Calculated properties

Formula, Space group, Method, Real part of the dielectric constant at a wavelength of 633 nm, ε″(633 nm)
Al2In2Sr, "I4/mmm, #139", r²SCAN, 2.1, 33
Zn8Au2Pt, "C2/m, #12", r²SCAN, -15, 14
K3Tl2O4, C2/c, r²SCAN, 3.0, 1.3
TiNb2, C2/m, r²SCAN, -7.3, 21
WNb5Ta2, "I4/mmm, #139", r²SCAN, -0.73, 18
Mg6Pt5Cu, P2/m, r²SCAN, -11, 16
Ga2Cu2PtNi2, "C2/m, #12", r²SCAN, -5.5, 20
AlPd3Y2Si4, "P-4m2, #115", r²SCAN, 4.9, 17
Ni12BaP6, "R-3m, #166", r²SCAN, 0.71, 12
Y5Rh4Ga, P4/mmm, r²SCAN, -4.2, 12
UKS2, "R-3m, #166", r2SCAN+rVV10, 2.3, 1.5
InY2Ge2, "P4/mbm, #127", r²SCAN, -2.4, 25
GaZn2PtBa, "Imm2, #44", r²SCAN, -12, 18
NdLiGe, "P-62m, #189", r²SCAN, 12, 23
Al2WTa, "Pm, #6", r²SCAN, 8.9, 24
Pt3Hf2Mg, "Imma, #74", r²SCAN, -4.9, 9.3
CrMo14V, "P4/mmm, #123", r²SCAN, 0.58, 32
Pt3FeSc4, "P4/mmm, #123", r²SCAN, -6.7, 12
ZnCu8, "I4/mmm, #139", r²SCAN, -12, 4.9
Sc6CuAs2, P-62m, r²SCAN, 0.01, 13
La6P2Se3S, "C2/m, #12", r2SCAN+rVV10, 2.0, 1.4
SnRh2SrAs, "P4/nmm, #129", r²SCAN, -2.8, 12
Ag3SrSi, "P4/nmm, #129", r²SCAN, -3.3, 20
Ga4Au3AgSr2, "P-4m2, #115", r²SCAN, -12, 18
InMg5Sr6, "Cmmm, #65", r²SCAN, -6.5, 13
Zn8Mg3Y, "R3m, #160", r²SCAN, -15, 29
Zn2PtLa5, "Pbam, #55", r²SCAN, -9.7, 22
Ba5YO6, C2/m, r²SCAN, 1.7, 0.34
CuTbGe, "P6_3mc, #186", r²SCAN, -7.3, 22
GaPt12Hf3, "P4/mmm, #123", r²SCAN, 16, 41
Zn7Pt4Ca3, "C2/m, #12", r²SCAN, -14, 15
TaSeS, "P-3m1, #164", r2SCAN+rVV10, 9.4, 4.7